Calculated properties

CrPt5 (space group Pm), +2.4% uniaxial strain along [010] / DFT-PBEsol / unit cell dimension a 2.719 Å / b 4.664 Å / unit-cell edge length c 7.156 Å / volumetric mass density 19.15 g/cm3 / average nearest-neighbor distance ⟨d_NN⟩ 2.661 Å / shortest bond length from Pt to its first coordination sphere 2.616 Å